CrMo3O12 (space group Pm), [010] axis strained uniaxially by -0.5% / rVV10 (remark: doubtful: the k-points may have missed a band edge, or a crossing of bands) / electron band mass 1.49 mₑ
ScBN2 (space group R3m) / DFT-PBE / electron band mass 1.38 mₑ
h-BN (space group P63/mmc), under uniaxial strain of +2% in the [11-20] direction, other dimensions fixed / GFN1-xTB (tight binding) / electron band mass 0.72 mₑ
ordered Hf0.25Ti0.75O2 (space group P2), (001) biaxial strain, ε = +3% / DFT-PBE (remark: doubtful) / electron band mass 2.92 mₑ
ordered Zr0.25Ti0.75O2 (space group P-4m2) / rSCAN / electron band mass 0.74 mₑ
Sc2AlBN4 (space group Cm), cell parameters taken from Ga2AlBN4 / rev-vdW-DF2 / electron band mass 1.03 mₑ
β-CsPbI3, cell parameters taken from CsSnI3 / DFT-PBEsol / electron band mass 0.16 mₑ
TaNbO5 (space group P2/m), (001)-plane biaxial strain: +2.25%, cell clamped out of plane / DFT-PBE / electron band mass 1.24 mₑ
BaCdFeH6 (space group F-43m) / DFT-PBEsol / electron band mass 1.12 mₑ
NaSr3BiO6 (space group R-3c), under uniaxial strain of +2.4% in the [1-100] direction, other dimensions fixed / DFT-PBE / electron band mass 0.44 mₑ
ordered Mg0.2Zn0.8O (space group R3m), (0001) biaxial strain, ε = +1.5% / DFT-PBE / electron band mass 0.17 mₑ
CuGaSSe (space group Cc), (100) biaxial strain, ε = -2.4% / AM05+U / electron band mass 0.13 mₑ